Q: What does HSE06 give for Fe5K7S10 in C2/c?
A: The calculated minimum direct band gap is 2.34 eV.

Q: What does HSE06 give for NbOF3 (niobium oxytrifluoride) in P-42_1m?
A: The calculated minimum direct band gap is 5.61 eV and the calculated electronic band gap E_g with SOC included is 5.54 eV.

Q: What does HSE06 give for Ca8N4S in F-43m?
A: The calculated minimum direct band gap is 1.32 eV and the calculated electronic band gap E_g with SOC included is 1.32 eV.

Q: What does HSE06 give for CaTlRbBr6 in P-31c?
A: The calculated minimum direct band gap is 2.83 eV, the calculated electronic band gap E_g with SOC included is 2.70 eV and the calculated direct band gap with SOC is 2.70 eV.

Task: estimate the HSE06 result for CsAcW2O7 in P4/mmm.
Answer: calculated minimum direct band gap 1.82 eV

Q: What does HSE06 give for NaLi2AsSe4 in I-42m?
A: The calculated minimum direct band gap is 1.76 eV and the calculated electronic band gap E_g with SOC included is 1.73 eV.

In the lab, In2Zn3O6 (lamellar, wurtzite-type ZnO slabs interspersed with InO3 lamella, R-3m) shows a band gap of 2.6 eV.
Q: What does HSE06 give for In2Zn3O6 in P1?
A: The calculated minimum direct band gap is 2.43 eV and the calculated electronic band gap E_g with SOC included is 2.39 eV.

Task: estimate the HSE06 result for FrUCl6 in R-3m.
Answer: calculated minimum direct band gap 3.67 eV

Q: What does GW (G0W0@r2SCAN) give for Si2ON2 (disilicon dinitride oxide) in Cmc2_1?
A: The calculated minimum direct band gap is 7.63 eV, the QP renormalization factor Z_VBM is 0.81 and the spectral weight of the quasiparticle peak at the CBM is 0.86.

Q: What does HSE06 give for C18H34MgN4O14 in P-1?
A: The calculated minimum direct band gap is 4.25 eV and the calculated electronic band gap E_g with SOC included is 4.17 eV.

Q: What does HSE06 give for CaGe7N10 in Pc?
A: The calculated minimum direct band gap is 3.75 eV and the calculated electronic band gap E_g with SOC included is 3.66 eV.

Task: estimate the HSE06 result for InMnF3 in Ama2.
Answer: calculated minimum direct band gap 3.33 eV

Q: What does HSE06 give for LaNaRb2Cl6 in P2_1/c?
A: The calculated minimum direct band gap is 6.85 eV and the calculated electronic band gap E_g with SOC included is 6.75 eV.

Task: estimate the HSE06 result for AlCuLa2Se5 in Cmc2_1.
Answer: calculated minimum direct band gap 1.71 eV and calculated electronic band gap E_g with SOC included 1.51 eV

Task: estimate the HSE06 result for AgFeZr2F11 in C2/m.
Answer: calculated minimum direct band gap 3.89 eV

Q: What does r²SCAN give for KGdP2O7·2H2O in P21/c?
A: The calculated minimum direct band gap is 5.11 eV.

Task: estimate the HSE06 result for Tb5As2O10Cl in C2/m (remark: 4f levels left out).
Answer: calculated minimum direct band gap 4.53 eV

Q: What does HSE06 give for Na3OsN3 in Cmcm?
A: The calculated minimum direct band gap is 3.31 eV, the calculated electronic band gap E_g with SOC included is 3.27 eV and the calculated direct band gap with SOC is 3.31 eV.

Q: What does r²SCAN give for PdLuLiSi in F-43m?
A: The calculated minimum direct band gap is 1.06 eV.

Q: What does HSE06 give for K3NpO6H2 in Pccn?
A: The calculated minimum direct band gap is 3.52 eV, the calculated electronic band gap E_g with SOC included is 3.17 eV and the calculated direct band gap with SOC is 3.17 eV.

Task: estimate the HSE06 result for Co3Pa(BO3)4 in C2.
Answer: calculated minimum direct band gap 2.01 eV and calculated electronic band gap E_g with SOC included 1.99 eV

Task: estimate the HSE06 result for Cs3As2Br6Cl3 in P-3m1.
Answer: calculated minimum direct band gap 2.71 eV and calculated electronic band gap E_g with SOC included 2.68 eV

Task: estimate the HSE06 result for AuAgSe4 in P2/c.
Answer: calculated minimum direct band gap 1.34 eV, calculated electronic band gap E_g with SOC included 0.59 eV and calculated direct band gap with SOC 1.35 eV

Q: What does HSE06 give for In5Bi3S12 in C2/m?
A: The calculated minimum direct band gap is 2.16 eV and the calculated electronic band gap E_g with SOC included is 1.96 eV.

Task: estimate the HSE06 result for PaPbTl2Br8 in P2/m.
Answer: calculated minimum direct band gap 3.21 eV

Q: What does HSE06 give for CaHPO4·2H2O in Cc?
A: The calculated minimum direct band gap is 7.44 eV and the calculated electronic band gap E_g with SOC included is 7.41 eV.

Q: What does HSE06 give for CuSiAsS in R3m?
A: The calculated minimum direct band gap is 1.26 eV and the calculated electronic band gap E_g with SOC included is 0.99 eV.

Q: What does HSE06 give for Nb2MgO4 in Pbcm?
A: The calculated minimum direct band gap is 2.33 eV and the calculated electronic band gap E_g with SOC included is 2.00 eV.

Task: estimate the HSE06 result for Cu2K2CsF7 in I4/mmm.
Answer: calculated minimum direct band gap 3.59 eV

Q: What does r2SCAN+rVV10 give for C6H10N8O12Sr in C2/c?
A: The calculated minimum direct band gap is 2.26 eV.

Task: estimate the HSE06 result for K3Ag2O4 in Cmcm.
Answer: calculated minimum direct band gap 2.10 eV

Q: What does r²SCAN give for MgY2BaO5 in Immm?
A: The calculated minimum direct band gap is 3.48 eV.